Simulation summary

- A-lanthanum sesquioxide, N_O-N_O associate, charge -1, spin 1/2, on the O site with 6 La at a mean 2.73 Å and the O site with 4 La at a mean 2.39 Å, about Cs symmetry, nucleus: La with 6 O at 2.37 to 2.86 Å and 1 N at 2.39 Å, 5.08 Å from the atom with the most spin: PBEsol on HSE06 geometries (remark: this charge is never the stable one; the isotropic part lacks core polarization) ¹³⁹La isotropic hyperfine coupling constant 46.8 MHz, ¹³⁹La dipolar hyperfine term A_dip (A∥ = A_iso + 2A_dip) 5.14 MHz